{"formula": "aqueous half-reaction [Cu(OH)(H2O)5]⁺ + H⁺ + e⁻ ⇌ [Cu(H2O)4]⁺ + 2 H2O", "xc": "PBE0-D3(BJ)/SMD//B3LYP-D4 with no outer waters", "remark": "the same calculation in ωB97M-V/SMD missed its lab check; the method's mean absolute error on like measurements is 0.38 V", "standard reduction potential vs SHE [V]": 0.89}